DFT results

solid C2H6Cl3NOSi (SMILES CN(C)O[Si](Cl)(Cl)Cl), molecular crystal, space group P21/c, 8 formula units per primitive cell | r2SCAN+rVV10//rev-vdW-DF2 (remark: the same calculation in rev-vdW-DF2 missed its lab check on differences between like compounds) | static sublimation energy without vibrational contributions 67.7 kJ/mol | sublimation enthalpy at 298 K from the static energy with a −2RT correction 62.7 kJ/mol
α-TeO2 in P41212, interstitial Cu | DD-RSH-CAM (remark: a lower state may be missing; less sure for a partly filled d or f shell; a charge may not be stable; the carriers may be the host's own; the host's gap may be too wide; this method missed its lab check) | (3+/2+) level relative to the valence band maximum 0.27 eV | (3+/2+) level's depth below the conduction band minimum 4.66 eV
vacuum-separated HfO₂ (100) slab containing 12 cation planes and constructed from the antipolar orthorhombic structure (space group Pbca), Miller indices referred to a 10.0 × 5.2 × 5.0 Å cell, clean surface | one-shot HSE06 on r2SCAN+rVV10 orbitals and geometries (remark: not checked against measurements) | surface energy (mean of both faces) 1.96 J/m2 | E_rel (reference: bulk monoclinic P21/c) 324.5 meV per cation | E(parent bulk) − E(monoclinic P21/c bulk) 56.9 meV per cation
gaseous AlCl3(C2H4), name: trichloro(ethylene)aluminium | binary-encounter-Bethe (BEB) theory on Hartree-Fock orbitals with an ωB97M-V threshold (remark: not checked against measurements) | total electron impact ionisation cross-section at 12 eV 0.0860 Å² | total electron impact ionisation cross-section at 15 eV 1.75 Å² | total electron impact ionisation cross-section at 20 eV 5.68 Å² | total electron impact ionisation cross-section at 30 eV 11.1 Å² | total electron impact ionisation cross-section at 50 eV 15.5 Å² | total electron impact ionisation cross-section at 70 eV 16.3 Å²
Al adatom on free-standing O-doped 1H-WSe₂ monolayer (one upper-face Se replaced by O), at the energy maximum along the penetration reaction coordinate | r2SCAN+rVV10 | height relative to the layer mid-plane (negative below) -0.77 Å | net atomic charge of Al from Bader analysis 2.11 e | Al magnetic moment (Hirshfeld) 0.08 μ_B | M_tot 1 μ_B | nearest-neighbor Al–Se distance 2.23 Å | nearest-neighbor Al–W distance 2.45 Å
AlH2(EtCp) adsorbed on Al-terminated RuAl(100) | RPBE//rev-vdW-DF2 (remark: the same calculation in rev-vdW-DF2 missed its lab check) | Ead (negative = bound) -1.50 eV | formation energy with Al(s), CH₄(g) and H₂(g) as reference states 7.15 eV
ZnO, hydrogen interstitial (Hᵢ), ground-state configuration in each charge state | r2SCAN meta-GGA (remark: not checked against measurements) | Ω_rel for q = +1 with EF at the valence-band maximum 9.4 Å3 | relaxation volume ΔV_rel of the +1 charge state, Fermi energy at the conduction band edge 11.1 Å3 | strain derivative of the defect formation energy, dE_f/dε, for biaxial tension in the (001) plane, q = +1, EF at the VBM -93 meV/% | strain coefficient of the formation energy for uniaxial stress along [100], tension positive, charge state q = +1, EF = VBM -24 meV/%
third transition state in the aqueous cleavage of the Ge-N bond of Ge(OH)3-NHGe(OH)3 (a cluster model of the oxidised surface of a nitride of Ge) by F⁻, 3 further explicit waters, etchant at 1 mol/L, associative path; at this point: H transfer | B3LYP-D4/C-PCM | length of the Ge–N bond to the leaving group 2.125 Å | modulus of the imaginary frequency ωi 431 cm^-1